AgSeO3 [No. 11], +4.5% (001) biaxial strain, out-of-plane dimension fixed
functional: HSE06
average distance from each atom to its closest neighbor: 1.854 Å
shortest center-to-vertex distance in the O coordination polyhedron: 1.637 Å
first-shell O bond distance (max.): 1.946 Å